Calculated properties

## CsKPbO3 [C2/c, monoclinic]
r²SCAN results
density of states effective mass for electrons: 0.54 mₑ
Nc at 300 K: 9.9e+18 cm^-3
gap to the next-higher conduction band: 1.89 eV
effective mass of holes: 3.1 mₑ
mh* (DOS): 11 mₑ
effective valence band density of states (300 K): 8.6e+20 cm^-3

## BiNb3O9 [P21/m]
r²SCAN results
density of states effective mass for electrons: 2.3 mₑ
Nc at 300 K: 8.6e+19 cm^-3
gap to the next-higher conduction band: 0.02 eV
effective mass of holes: 2.2 mₑ
mh* (DOS): 3.9 mₑ
effective valence band density of states (300 K): 1.9e+20 cm^-3

## KTlMnF6 [P-31c, trigonal]
r²SCAN+U results
density of states effective mass for electrons: 0.59 mₑ
Nc at 300 K: 1.2e+19 cm^-3
splitting between the lowest CB and the next like-spin CB: 0.30 eV
separation between the spin-up and spin-down conduction band minima: 0.07 eV
effective mass of holes: 42 mₑ
mh* (DOS): 20 mₑ

## Gd2Si2O7 [P21/c]
r²SCAN results
density of states effective mass for electrons: 42 mₑ
Nc at 300 K: 6.9e+21 cm^-3
splitting between the lowest CB and the next like-spin CB: 0.00 eV
separation between the spin-up and spin-down conduction band minima: 0.11 eV
effective mass of holes: 5.6 mₑ
mh* (DOS): 4.1 mₑ